Computed values

When the reaction F* + HfCl4 → Cl* + HfFCl3 on F-terminated amorphous HfO2 (6.7 F nm⁻²) (10 Pa gas pressure, 1.19 nm² cell) is calculated with transition-state theory on r2SCAN+rVV10 (remark: not checked against measurements; one patch of a glass that a learned potential made; the slab has a lower form), the Arrhenius activation energy for desorption of the gaseous product at 250 °C is 1.73 eV, the log10(A_des / s⁻¹) for the gaseous product at 250 °C is 18.2 and the log10 of the first-order rate constant for desorption of the gaseous product in s⁻¹ at 250 °C is 1.6.
When the reaction O-H* + Ru(acac)2(CO)2 → O-Ru(acac)(CO)2* + Hacac (Ru(acac)2(CO)2 = bis(acetylacetonato)dicarbonylruthenium) at a full inhibitor layer of acetic acid (bound by AcOH + OH* → C2H3O2* + H2O; 0.7 per nm²) on methylated amorphous SiO2 with 2.8 × 10¹⁴ Si-CH3/cm² and 1.4 × 10¹⁴ OH/cm² (SiOCH model) (10 Pa gas pressure, 1.45 nm² cell) is calculated with transition-state theory on rev-vdW-DF2//r2SCAN+rVV10 (remark: not checked against measurements; one patch of a glass that a learned potential made; the slab may have a lower form; with estimated vibrations), the Arrhenius activation energy for desorption of the gaseous product at 250 °C is 0.71 eV and the log10 of the first-order rate constant for desorption of the gaseous product in s⁻¹ at 250 °C is 12.0.
We ran transition-state theory on optB88-vdW//r2SCAN+rVV10 on the reaction N-H* + Y(MeCp)3 → N-Y(MeCp)2* + MeCpH (Y(MeCp)3 = tris(methylcyclopentadienyl)yttrium) on a-Si3N4 with 4.3 NH2/nm² and 4.3 NH/nm² (10 Pa gas pressure, 1.16 nm² cell) (remark: not checked against measurements; its edge-sharing tetrahedra may be unusually reactive; one patch of a glass that a learned potential made; the reference surface relaxed to a lower form; the slab has a lower form) and found that its Arrhenius activation energy for desorption of the gaseous product at 250 °C is 0.87 eV and its log10 of the first-order rate constant for desorption of the gaseous product in s⁻¹ at 250 °C is 8.8.
When the reaction C3H7O* + H2 → iPrOH + H* at a full inhibitor layer of isopropanol (bound by iPrOH → C3H7O* + ½ H2; 5.0 per nm²) on pristine TiN(100) (10 Pa gas pressure, 1.78 nm² cell) is calculated with transition-state theory on optB88-vdW//r2SCAN+rVV10 (remark: r2SCAN+rVV10 missed its lab check on layers' densities and losses; the reference surface relaxed to a lower form), the Arrhenius activation energy for desorption of the gaseous product at 250 °C is 0.98 eV, the log10 of the first-order rate constant for desorption of the gaseous product in s⁻¹ at 250 °C is 9.2 and the log10 of the reactive uptake coefficient at 250 °C is -14.3.
We ran transition-state theory on rev-vdW-DF2//r2SCAN+rVV10 on the reaction MoO2(acac)* + H2 → MoHO2* + Hacac on product state of O-H* + MoO2(acac)2 → O-MoO2(acac)* + Hacac on a-TiO2 at 4.1 OH nm⁻² (10 Pa gas pressure, 1.46 nm² cell) (remark: not checked against measurements; one patch of a glass that a learned potential made; the precursor's own reaction is doubtful) and found that its Arrhenius activation energy for desorption of the gaseous product at 250 °C is 1.05 eV and its log10 of the first-order rate constant for desorption of the gaseous product in s⁻¹ at 250 °C is 8.0.
When the reaction O-H* + Mo(NtBu)2(NMe2)2 → O-Mo(NtBu)2(NMe2)* + HNMe2 (Mo(NtBu)2(NMe2)2 = bis(tert-butylimido)bis(dimethylamido)molybdenum) on wurtzite-structure (B4) CoO(0001) with 5.7 bridging OH per nm², standing in for the native oxide of cobalt (10 Pa gas pressure, 1.40 nm² cell) is calculated with transition-state theory on r2SCAN+rVV10 (remark: not checked against measurements), the Arrhenius activation energy for desorption of the gaseous product at 250 °C is 0.79 eV, the log10(A_des / s⁻¹) for the gaseous product at 250 °C is 18.5 and the log10 of the first-order rate constant for desorption of the gaseous product in s⁻¹ at 250 °C is 10.8.
When the reaction C11H19O2* + H2 → Hthd + H* at a full inhibitor layer of 2,2,6,6-tetramethyl-3,5-heptanedione (enol) (bound by Hthd → C11H19O2* + ½ H2; 1.3 per nm²) on clean (110) facet of Mo (10 Pa gas pressure, 1.54 nm² cell) is calculated with transition-state theory on rev-vdW-DF2//r2SCAN+rVV10 (remark: r2SCAN+rVV10 missed its lab check on layers' densities and losses), the Arrhenius activation energy for desorption of the gaseous product at 250 °C is 2.53 eV and the log10 of the first-order rate constant for desorption of the gaseous product in s⁻¹ at 250 °C is -4.3.
When the reaction [C2H6N]* + WF6 → F* + [C2H6N]WF5 at a full inhibitor layer of bis(dimethylamino)dimethylsilane (bound by SiMe2(NMe2)2 → SiC4H12N* + C2H6N*; 1.3 per nm²) on bare W(110) (1.48 nm² cell, gas at 10 Pa) is calculated with transition-state theory on optB88-vdW//r2SCAN+rVV10 (remark: not checked against measurements; other bonds change too; with estimated vibrations), the Arrhenius activation energy for desorption of the gaseous product at 400 °C is 1.02 eV and the log10 of the first-order rate constant for desorption of the gaseous product in s⁻¹ at 400 °C is 12.0.